Simulation summary

- zinc-blende HgSe (space group F-43m), dilute Cu solute: r²SCAN+rVV10 (remark: it replaces Hg; with a chemical potential of -0.46 eV for the replaced atom) dissolution energy from the elemental solute -0.04 eV
- trinickel boride (space group Pnma), dilute nitrogen incorporated on the boron sublattice (NB): r2SCAN (remark: with a chemical potential of -0.97 eV for the replaced atom) dissolution energy from the elemental solute 0.84 eV
- epsilon-ditungsten carbide, dilute fluorine incorporated on the carbon sublattice (FC): r2SCAN (remark: with a chemical potential of -0.35 eV for the replaced atom) dissolution energy from the elemental solute -0.47 eV
- V3Se4 (space group C2/m), dilute Mn solute: r2SCAN (remark: it replaces V; with a chemical potential of -1.92 eV for the replaced atom) dissolution energy from the elemental solute -1.40 eV